First-principles data

When Cu4Zn3Ga2 in R-3m is calculated with r²SCAN, the net magnetization is 0.0 μB/atom.

We ran r²SCAN on Ti2TaTl in P4/mmm and found that its net magnetization is 0.0 μB/atom.

We ran GGA-PBEsol on Bi5Cu4S10 in #12 and found that its net magnetization is 0.0 μB/atom.

We ran r²SCAN on Ca3Rh4Sn4 in #217 and found that its net magnetization is 0.0 μB/atom.